{"formula": "Rh (fcc) sigma-9 (221)[1-10] symmetric tilt boundary containing S", "case": "one solute atom per 0.87 nm²", "xc": "PBEsol", "remark": "only its sign in r2SCAN was checked against measurements", "Rice-Wang change in the work of separation per solute atom (negative if embrittling) (solute at its most stable site on either fracture surface) [eV]": -1.80}
{"formula": "P segregated at the Σ5 (310)[001] symmetric tilt grain boundary in fcc Cu", "case": "one solute atom per 0.81 nm²", "xc": "PBEsol", "remark": "only its sign in r2SCAN was checked against measurements", "Rice-Wang change in the work of separation per solute atom (negative if embrittling) (solute at its most stable site on either fracture surface) [eV]": -0.75}
{"formula": "scandium at the (10-12)[1-210] symmetric tilt grain boundary in hcp ruthenium", "case": "one solute atom per 0.69 nm²", "xc": "r2SCAN", "remark": "only its sign was checked against measurements", "Rice-Wang change in the work of separation per solute atom (negative if embrittling) (solute at its most stable site on either fracture surface) [eV]": -1.17, "change in the work of separation per area (solute at its most stable site on either fracture surface) [J/m²]": -0.27}
{"formula": "Co-site S at the commensurate CoAl(110)/3C-SiC(111) heterointerface, Si-terminated on the SiC side", "case": "one solute atom per 0.90 nm², matched at 8:11 surface cells, rotated by 12.4°, SiC strained by 3.1% and -3.3%", "xc": "PBEsol", "remark": "the same calculation in r2SCAN missed its lab check; an idealized interface, with no sites tried inside the SiC; the host has moments that may be an artifact; the interface was relaxed in a higher electronic state", "Rice-Wang change in the work of separation per solute atom (negative if embrittling) (solute on the CoAl fracture surface) [eV]": -1.61}
{"formula": "S substituting for Al at the coincidence interface of NiAl(110) with bcc Ta(110)", "case": "one solute atom per 0.70 nm², matched at 2:3 surface cells, rotated by 0°, Ta strained by 0.1% and 0.1%", "xc": "PBEsol", "remark": "the same calculation in r2SCAN missed its lab check; an idealized interface, with no sites tried inside the Ta; the conductor would break within itself first", "Rice-Wang change in the work of separation per solute atom (negative if embrittling) (solute on the Ta fracture surface) [eV]": -1.68}
{"formula": "Ti at the coincidence-site-lattice interface Ru(0001)/β-Si₃N₄(0001)", "case": "one solute atom per 1.58 nm², matched at 25:3 surface cells, rotated by 30°, Si3N4 strained by 2.6% and 2.6%", "xc": "RPBE", "remark": "the same calculation in r2SCAN missed its lab check; an idealized interface, with no sites tried inside the Si3N4; includes a transfer of charge that parted faces wouldn't have", "Rice-Wang change in the work of separation per solute atom (negative if embrittling) (solute on the Si3N4 fracture surface) [eV]": 1.16}
{"formula": "Mg substituting for Al at the (112)[1-10] symmetric tilt grain boundary in θ-CuAl2", "case": "one solute atom per 0.83 nm²", "xc": "RPBE", "remark": "not checked against measurements; the fracture surfaces are metastable", "Rice-Wang change in the work of separation per solute atom (negative if embrittling) (solute left where the cleavage finds it) [eV]": 0.30}
{"formula": "F-doped Σ7 (321)[-111] symmetric tilt grain boundary in bcc Mo", "case": "one solute atom per 0.93 nm²", "xc": "PBEsol", "remark": "only its sign in r2SCAN was checked against measurements", "Rice-Wang change in the work of separation per solute atom (negative if embrittling) (solute left where the cleavage finds it) [eV]": -3.31}
{"formula": "S at the coincidence interface of Cu(111) with Ta-terminated WC-type TaN(0001)", "case": "one solute atom per 0.66 nm², matched at 4:3 surface cells, rotated by 30°, TaN strained by -0.6% and -0.6%", "xc": "PBEsol", "remark": "the same calculation in r2SCAN missed its lab check; an idealized interface, with no sites tried inside the TaN; the conductor would break within itself first", "Rice-Wang change in the work of separation per solute atom (negative if embrittling) (solute on the TaN fracture surface) [eV]": -3.46}
{"formula": "P substituting for Al at the Σ7 (321)[-111] symmetric tilt grain boundary in CsCl-type RuAl", "case": "one solute atom per 1.00 nm²", "xc": "r2SCAN", "remark": "not checked against measurements; the host has moments that may be an artifact", "Rice-Wang change in the work of separation per solute atom (negative if embrittling) (solute at its most stable site on either fracture surface) [eV]": -0.28, "change in the work of separation per area (solute at its most stable site on either fracture surface) [J/m²]": -0.04, "free-surface segregation energy from a substitutional site in bulk RuAl (negative if bound) (solute at its most stable site on either fracture surface) [eV]": -0.86}
{"formula": "W substituting for Al at the Σ5 (310)[001] symmetric tilt grain boundary in CsCl-type IrAl", "case": "one solute atom per 0.85 nm²", "xc": "r2SCAN", "remark": "not checked against measurements", "Rice-Wang change in the work of separation per solute atom (negative if embrittling) (solute left where the cleavage finds it) [eV]": 1.15, "change in the work of separation per area (solute left where the cleavage finds it) [J/m²]": 0.22, "free-surface segregation energy from a substitutional site in bulk IrAl (negative if bound) (solute left where the cleavage finds it) [eV]": -1.30}
{"formula": "C11b WSi₂ with Ti substituted on Si sites at the (114)[1-10] symmetric tilt grain boundary", "case": "one solute atom per 0.82 nm²", "xc": "r2SCAN", "remark": "not checked against measurements", "Rice-Wang change in the work of separation per solute atom (negative if embrittling) (solute left where the cleavage finds it) [eV]": 0.10, "change in the work of separation per area (solute left where the cleavage finds it) [J/m²]": 0.02, "free-surface segregation energy from a substitutional site in bulk WSi2 (negative if bound) (solute left where the cleavage finds it) [eV]": -1.37}
{"formula": "Co at the coincidence interface of Mo(110) with Ta-terminated WC-type TaN(0001)", "case": "one solute atom per 1.05 nm², matched at 15:14 surface cells, rotated by 0.4°, TaN strained by 1.4% and -0.7%", "xc": "PBEsol", "remark": "the same calculation in r2SCAN missed its lab check; an idealized interface, with no sites tried inside the TaN", "Rice-Wang change in the work of separation per solute atom (negative if embrittling) (solute on the TaN fracture surface) [eV]": -0.03}
{"formula": "Al substituting for Si at the coincidence interface of C54 TiSi2(001) with Si-terminated 3C-SiC(111)", "case": "one solute atom per 0.59 nm², matched at 3:7 surface cells, rotated by 10.7°, SiC strained by 1.6% and 1%, with a the shortest axis and c the longest", "xc": "RPBE", "remark": "the same calculation in r2SCAN missed its lab check; an idealized interface, with no sites tried inside the SiC", "Rice-Wang change in the work of separation per solute atom (negative if embrittling) (solute on the TiSi2 fracture surface) [eV]": 0.34}
{"formula": "interstitial H at the coincidence interface of C54 TiSi2(001) with Ta-terminated WC-type TaN(0001)", "case": "one solute atom per 1.38 nm², matched at 7:19 surface cells, rotated by 4.2°, TaN strained by -1.2% and -1.8%, with a the shortest axis and c the longest", "xc": "PBEsol", "remark": "the same calculation in r2SCAN missed its lab check; an idealized interface, with no sites tried inside the TaN; the conductor would break within itself first", "Rice-Wang change in the work of separation per solute atom (negative if embrittling) (solute on the TaN fracture surface) [eV]": -1.13}
{"formula": "Ir (fcc) sigma-9 (114)[1-10] symmetric tilt boundary containing C", "case": "one solute atom per 1.25 nm²", "xc": "r2SCAN", "remark": "only its sign was checked against measurements; the parted cell's thin grains changed as it relaxed", "Rice-Wang change in the work of separation per solute atom (negative if embrittling) (solute left where the cleavage finds it) [eV]": -0.77, "change in the work of separation per area (solute left where the cleavage finds it) [J/m²]": -0.10}
{"formula": "Cl substituting for Co at the Σ9 (221)[1-10] symmetric tilt grain boundary in fluorite CoSi2", "case": "one solute atom per 1.27 nm²", "xc": "PBEsol", "remark": "not checked against measurements", "Rice-Wang change in the work of separation per solute atom (negative if embrittling) (solute left where the cleavage finds it) [eV]": -3.82}
{"formula": "F (interstitial) at the CoSi₂/3C-SiC coincidence interface ((111)∥(111), both Si-terminated)", "case": "one solute atom per 1.10 nm², matched at 9:13 surface cells, rotated by 13.9°, SiC strained by 1.5% and 1.5%", "xc": "r2SCAN", "remark": "this method missed its lab check; an idealized interface, with no sites tried inside the SiC; includes a transfer of charge that parted faces wouldn't have", "Rice-Wang change in the work of separation per solute atom (negative if embrittling) (solute on the SiC fracture surface) [eV]": -3.09, "change in the work of separation per area (solute on the SiC fracture surface) [J/m²]": -0.45}
{"formula": "Ag at the Cu(111)/Al-terminated wurtzite AlN(0001) coincidence interface", "case": "one solute atom per 0.72 nm², matched at 13:9 surface cells, rotated by 13.9°, AlN strained by -2.2% and -2.2%", "xc": "RPBE", "remark": "the same calculation in r2SCAN missed its lab check; an idealized interface, with no sites tried inside the AlN; the conductor would break within itself first; includes a transfer of charge that parted faces wouldn't have", "Rice-Wang change in the work of separation per solute atom (negative if embrittling) (solute on the AlN fracture surface) [eV]": -0.69}
{"formula": "Al-doped Cu(111)/bilayer graphene coincidence interface", "case": "one solute atom per 0.66 nm², matched at 12:13 surface cells, rotated by 16.1°, graphene strained by -1.5% and -1.5%", "xc": "RPBE+D4", "remark": "the same calculation in r2SCAN missed its lab check; an idealized interface, with no sites tried inside the graphene", "Rice-Wang change in the work of separation per solute atom (negative if embrittling) (solute on the graphene fracture surface) [eV]": 3.80}
{"formula": "Sb on the Si site at the coincidence interface between tetragonal WSi₂(110) and Ti-terminated TiN(111)", "case": "one solute atom per 0.71 nm², matched at 4:9 surface cells, rotated by 0.2°, TiN strained by 1.2% and 0.4%", "xc": "RPBE", "remark": "the same calculation in r2SCAN missed its lab check; an idealized interface, with no sites tried inside the TiN; the conductor would break within itself first", "Rice-Wang change in the work of separation per solute atom (negative if embrittling) (solute on the TiN fracture surface) [eV]": -2.67}
{"formula": "Si at the coincidence interface of Ir(111) with β-Si3N4(0001)", "case": "one solute atom per 1.60 nm², matched at 25:3 surface cells, rotated by 30°, Si3N4 strained by 3.2% and 3.2%", "xc": "r2SCAN", "remark": "this method missed its lab check; an idealized interface, with no sites tried inside the Si3N4", "Rice-Wang change in the work of separation per solute atom (negative if embrittling) (solute on the Ir fracture surface) [eV]": 0.25, "change in the work of separation per area (solute on the Ir fracture surface) [J/m²]": 0.03}
{"formula": "H at the coincidence boundary between Ru (0001) and TiN (001)", "case": "one solute atom per 1.01 nm², matched at 16:11 surface cells, rotated by 4.3°, TiN strained by 3.1% and -0.2%", "xc": "PBEsol", "remark": "the same calculation in r2SCAN missed its lab check; an idealized interface, with no sites tried inside the TiN", "Rice-Wang change in the work of separation per solute atom (negative if embrittling) (solute on the TiN fracture surface) [eV]": 0.44}
{"formula": "interstitial F at the metastable form of the coincidence interface of RuAl(110) with O-terminated α-quartz SiO2(0001)", "case": "one solute atom per 1.26 nm², matched at 10:6 surface cells, rotated by 0°, SiO2 strained by 1.1% and -1%", "xc": "r2SCAN", "remark": "this method missed its lab check; an idealized interface, with no sites tried inside the SiO2; the partner has distorted; the clean interface may be only metastable; may not be fully relaxed; the host has moments that may be an artifact; the interface was relaxed in a higher electronic state; the conductor would break within itself first; the fracture surfaces are metastable; the bare oxygen-rich face may have a lower form", "Rice-Wang change in the work of separation per solute atom (negative if embrittling) (solute on the RuAl fracture surface) [eV]": -0.69, "change in the work of separation per area (solute on the RuAl fracture surface) [J/m²]": -0.09}